Computed values

formula  symmetry  case  functional  remark  result
BaAgP  P63/mmc  -  r²SCAN  -  electronic permittivity by r2SCAN 10.78
orthorhombic Sc3Sb2Te  Immm, #71  N_i  r2SCAN+rVV10  -  binding energy of one added N atom 0.29 eV; volume that one added N atom takes up 14.3 Å³; change of the cell's net moment with one N atom added 0.00 μB
tetragonal SrPd4Si2  P42/mnm, #136  -  r²SCAN  −0.42 eV on another face  adsorption energy of H by r2SCAN -0.62 eV
monoclinic TiMoS3  P21/m, #11  -  r²SCAN  -  density 4.70 g/cm³; energy above competing phases 30 meV/atom; cohesive energy 5.07 eV/atom; states at Fermi level 0.35 per eV per atom
A15 Nb3Te  -  -  r²SCAN  -  net magnetic moment 0.00 μB/atom
rhombohedral Zr8N5  R-3m, #166  -  r²SCAN  -  shear modulus 84.4 GPa; Young's modulus 220 GPa
K2(N3)Br  R-3m  -  HSE  -  calculated least direct gap 5.26 eV; density 2.08 g/cm³; energy above competing phases 11 meV/atom
orthorhombic TiSn3O8  Immm, #71  -  HSE06+D3  -  net magnetic moment 0.00 μB/atom
H-type lanthanum pyrosilicate  -  -  r²SCAN  -  formation energy -3.49 eV/atom
cubic Hg2Ir2O7  Fd-3m, #227  -  r²SCAN  the magnetic order is undecided  largest atomic moment 0.23 μB; magnetisation 0.10 T; size of the spin polarisation at Fermi level 3 %; lead of parallel spins over the best other order 6 meV per magnetic atom
hcp rhenium  -  -  r²SCAN  -  net magnetic moment 0.00 μB/atom
tetragonal Zr2ReIn  P4/mmm, #123  (001)-oriented surface  r²SCAN  -  adsorption energy of F by r2SCAN -2.482 eV
tetragonal HgCd4S5  I-4, #82  -  HSE  -  net magnetic moment 0.00 μB/atom
infinite-layer SrCuO2  -  -  r²SCAN  -  elongation of the equilibrium shape 1; flatness of the equilibrium shape 1.25; share of the equilibrium shape on its main form of face 41 %; mean surface energy of the equilibrium shape 1.114 J/m²; formation energy of a 5 nm particle -1.817 eV per atom; sphericity of the equilibrium shape 0.95
YSbSe3  Pnma  -  r²SCAN  -  electronic permittivity by r2SCAN 8.82
cubic K6CdBr8  Fm-3m, #225  -  r2SCAN+rVV10  -  density 3.02 g/cm³; energy above competing phases 18 meV/atom; cohesive energy 3.03 eV/atom